Calculated properties

When the (010) surface of PtSbSe (space group Pmn21) (10.3 Å film) is calculated with PBEsol, the surface energy is 1.35 J/m2.
We ran r2SCAN+D4 on monoclinic ordered Sb2S0.5Te2.5 (space group Cm, #8) (remark: doubtful: the gap is so narrow that the bands may be inverted) and found that its hole mass (harmonic mean over directions) is 0.141 m_e.
We ran PBEsol on the neutral point defect Si_Al in tetragonal LaAl2Si2 (space group I4/mmm, #139) (calculated in a cell of 45 atoms) and found that its density of states within about 0.4 eV of the Fermi level is 0.542 states/eV per atom.
When the (11-20) surface of SrIrCuZn (space group R3m) (6.4 Å film) is calculated with r2SCAN, the density of states within about 0.2 eV of the Fermi level is 0.487 states/eV per atom.
When 1T-TiTe2 (space group P-3m1) is calculated with r2SCAN+rVV10, the lattice constant a is 3.785 Å and the lattice constant c is 6.591 Å. As measured, it has a = 3.782, c = 6.552 Å (hexagonal).
When the (110) surface of tetragonal MgZr (space group P4/nmm, #129) (10.8 Å thick film) is calculated with HSE06, the density of states within about 0.2 eV of the Fermi level is 0.847 states/eV per atom.
When the neutral point defect Va_Hf (site 4 of 5) in monoclinic Hf5ZrN4O6 (space group Cm, #8) (32-atom simulation cell, with respect to the elemental phases) is calculated with r2SCAN+D3(BJ)-ATM, the formation energy is 14.14 eV.
We ran rev-vdW-DF2 on a sheet of Sb4SeTe5 (space group P2/m) (2 layers) and found that its ionization potential is 5.01 eV.